r2SCAN+rVV10 gives Mg2SnSe4 (Pnma, No. 62) a density of 4.59 g/cm³, an energy above competing phases of 11 meV/atom and a cohesive energy of 3.58 eV/atom. r²SCAN gives LiY4N4 (I4/mmm, No. 139) (remark: the magnetic order is undecided) a largest atomic moment of 0.04 μB, a magnetisation of 0.08 T and a size of the spin polarisation at Fermi level of 55 %. r²SCAN predicts that BaSn2 (P-3m1, No. 164) has a net magnetic moment of 0.0 μB per atom. r²SCAN gives NaB12 (I-42m, No. 121) a density of 2.47 g/cm³, a cohesive energy of 5.75 eV/atom and a states at Fermi level of 0.238 per eV per atom.